First-principles data

compound, space group, system, experiment, method, remark, surface energy [J/m²]
HfN, P63/mmc, "(10-10) surface, 8.2 Å film", -, PBE, -, 2.03
(110) bcc Fe surface, "Im-3m, no. 229", 5.9 Å thick film, Fe (Im-3m): mean surface energy 1.95 J/m² (in ultra high vacuum or helium), LDA, doubtful: it includes the strain energy of another functional's geometry, 3.42
(100) Cs2PdI6 surface, "I4/mmm, no. 139", 13.8 Å thick film, -, r2SCAN, -, 0.13
(11-20) rhombohedral Sb surface, "R-3m, no. 166", 6.6 Å thick film, -, PET-OMAD-S (machine-learned potential), -, 0.57
(010) KHS surface, "P2_1/m, no. 11", 7.3 Å thick film, -, PBE, doubtful: it includes the strain energy of another functional's geometry, 0.20
(11-20) HfSiC2 surface, "R3m, no. 160", 8.2 Å thick film, -, SevenNet-l3i5 (machine-learned potential), "doubtful: the cell, or its vacuum, may be too small for this result", 1.11
TaW2Mo, C2/c, "(001) surface, 9.0 Å film", -, EAM (force field), -, 2.33
AlTaO4, C2/m, "(001) surface, 6.2 Å film", -, WC, doubtful: it includes the strain energy of another functional's geometry, 0.91
(11-20) Ga2Al3P3As2 surface, "R3m, no. 160", 5.9 Å thick film, -, PET-MAD-S 1.6 (machine-learned potential), -, 0.91
(11-20) In2GaAl2As5 surface, "R3m, no. 160", 6.2 Å thick film, -, PET-OMat-S (machine-learned potential), -, 0.56
Ta, Im-3m, "(001) surface, 13.3 Å film", "Ta (bcc, Im-3m): mean surface energy 2.9 J/m² (best value, extrapolated to 0 K)", PBE, -, 2.48
(110) Fe3MnPtNi surface, "P4mm, no. 99", 5.4 Å thick film, -, r2SCAN, doubtful: it includes the strain energy of another functional's geometry, 1.85